Simulation summary

Task: estimate the ωB97X-D3(BJ) result for gaseous SnH(OMe)3⁺ (doublet, cation of: hydridotrimethoxotin).
Answer: maximum bond angle θ(O-Sn-O) 109 °

Q: What does ωB97X-D3(BJ) give for gaseous SnH(OH)3⁺ (doublet, cation of: hydridotrihydroxotin)?
A: The maximum bond angle θ(O-Sn-O) is 106 °.